Calculated properties

crystal	symmetry	case	theory	remark	hole eff. mass (directional harmonic avg.) [m₀]
GeSi₅	C222, orthorhombic	under biaxial strain of +3% in the (001) plane	rSCAN	doubtful: the gap is so narrow that the bands may be inverted	0.201